Calculated properties

According to r²SCAN, Zn_Si at the (110) twin boundary of MnP-type NiSi (most stable site, one solute atom per 0.68 nm²) has a nearest Ni neighbor distance of the Zn solute of 2.40 Å, a nearest Si neighbor distance of the Zn solute of 2.49 Å, a Bader charge of the Zn solute of 0.32 e and a V_Voronoi of the Zn solute of 12.6 Å³.